When SrYNi2Si4 (Amm2) is calculated with r²SCAN, the ε″ (interband, 3 eV) is 12 and the ε″ (interband, 5 eV) is 9.0.

We ran r²SCAN on HfMgSb (P4/nmm, tetragonal) and found that its stiffness coefficient c11 is 125 GPa, its stiffness coefficient c12 is 60.3 GPa, its stiffness coefficient c13 is 44.8 GPa, its stiffness coefficient c33 is 159 GPa, its stiffness coefficient c44 is 39.8 GPa and its stiffness coefficient c66 is 67.7 GPa.

When SnFeMgF6 (C2, monoclinic) is calculated with r²SCAN+U, the site-averaged Fe spin moment (incl. induced contributions) is 4 μB.

We ran r²SCAN+U+rVV10 on Ag3CrCl8 (C222) and found that its Ag 4d projected DOS at the Fermi level (states/eV per Ag atom) is 0.83, its Cr 3d projected DOS at the Fermi level (states/eV per Cr atom) is 0.12 and its Cl 3p projected DOS at the Fermi level (states/eV per Cl atom) is 0.48.